DFT results

When the AlInMgO4(11-20) surface (space group R3m, rhombohedral) (film thickness 8.2 Å) is calculated with DFT-PBE (remark: doubtful: it includes the strain energy of another functional's geometry), the specific surface energy is 1.24 J m⁻².